Simulation summary

r²SCAN predicts that CdZn2S3 (Cc, no. 9) has a one-third of the trace of the high-frequency dielectric tensor of 5.482 and a directionally averaged long-wavelength refractive index of 2.341.